DFT results

Task: estimate the DFT (LDA) result for the (0 1 0) facet of NSeTa in #14 (5.7 Å slab).
Answer: surface formation energy 1.1 J/m^2

Task: estimate the DFT-r2SCAN result for ordered In0.4Ga0.6P0.4Sb0.6 in #44.
Answer: mixing enthalpy with respect to Imm2 In5P2Sb3 and Imm2 Ga5P2Sb3 -5.625 meV atom⁻¹

Experiment gives GaSe (phase not stated) an ionisation energy of 5.4 eV.
Q: What does WC give for a freestanding sheet of γ-GaSe in #160 (2-layer)?
A: The VBM depth below vacuum is 5.3 eV.

Task: estimate the PET-OMAD-S (machine-learned potential) result for MoNTi in #119.
Answer: incompressibility 221 GPa